RPBE//rev-vdW-DF2 predicts that the reaction Rh(C2H4)2(acac)* → Rh(C2H4)(acac)* + C2H4* on Rh(111) precovered with 11.4 Al per nm² (1.57 nm² cell, acac: acetylacetonate) (remark: the layer has a lower arrangement that the search missed; the barrier may be far too high, as the path may not begin at the reactant's lowest pose; the surface itself rearranges; the search may have missed a lower arrangement of the layer; the clean surface's value is doubtful; it binds differently on the clean surface) has a difference in gas-referenced transition-state energy between the covered and clean surfaces (covered − clean) of -2.30 eV.

rev-vdW-DF2 gives the reaction Mo((CH3)3CN)2(N(CH3)2)2* → Mo((CH3)3CN)2(CH3NCH2)(N(CH3)2)* + H* on Mo(321) precovered with 1.8 (CH3)3CN per nm² (1.67 nm² cell) (remark: this method missed its lab check on clean surfaces' barriers; the clean surface's value is doubtful) a difference in gas-referenced transition-state energy between the covered and clean surfaces (covered − clean) of 1.14 eV.